Y5SbAs4 (Immm, #71)
functional: SevenNet-0 (machine-learned potential)
lowest optical phonon frequency at Γ (imaginary shown as negative): 56.60 cm⁻¹